## Ni3Zn2Ga2 (space group #166)
r2SCAN results
ratio of absorption cross-section to particle volume for a small sphere suspended in water at wavelengths of 400 to 700 nm: 24 μm²/μm³
ratio of absorption cross-section to particle volume for a small sphere suspended in water at wavelengths of 700 to 1350 nm: 4.2 μm²/μm³

## Ca8Pd5Pt (space group I-4)
r2SCAN results
volume: 24 Å³ per atom

## SrZrPd2 (space group P4/mmm)
r2SCAN results
average Bader volume of Sr: 19.6 Å³
average Bader volume of Zr: 14.3 Å³
average Bader volume of Pd: 27.2 Å³

## Ba2ZnSi2O7 (space group #15)
r2SCAN shifted to the HSE06 gap results
threshold energy for direct absorption of 1 per micrometer: 6.38 eV
calculated absorption edge offset above E_g: 0.46 eV
threshold energy for direct absorption of 10 per micrometer: 7.20 eV
α_direct at λ = 589 nm: 0.00 per μm
ideal PCE at 0.5 μm absorber thickness (direct transitions only): 0.0 %

## LiInAs2O7 (space group #5)
r2SCAN results
formation energy: -1.6 eV atom⁻¹

## Ca2Ni4Ga3Si (space group #115)
r2SCAN results
Ca 3d contribution to N(E_F) in states per eV per Ca atom: 0.42
Ni 3d contribution to N(E_F) in states per eV per Ni atom: 0.50
Ga 4s contribution to N(E_F) in states per eV per Ga atom: 0.058
Ga 4p contribution to N(E_F) in states per eV per Ga atom: 0.50
Si 3p contribution to N(E_F) in states per eV per Si atom: 0.47

## C8H8CuN2O6 (space group #14)
r2SCAN+rVV10 results
rate of change of the band gap with pressure: -43.4 meV/GPa
calculated volume deformation potential of the band gap a_V: 0.63 eV
calculated direct band gap deformation potential ∂E_g,dir/∂ln V: 0.63 eV
bulk modulus B: 14.6 GPa

## Ba4PbSe5 (space group #79)
r2SCAN+rVV10 results
electric field gradient (EFG) V_zz at barium nuclei: -1.68 ×10²¹ V/m²
EFG asymmetry (Ba): 0.76
Ba quadrupolar coupling constant C_Q (absolute value): 9.61 MHz
highest Ba NQR frequency: 5.25 MHz
electric field gradient (EFG) V_zz at lead nuclei: -13.7 ×10²¹ V/m²
EFG asymmetry (Pb): 0.00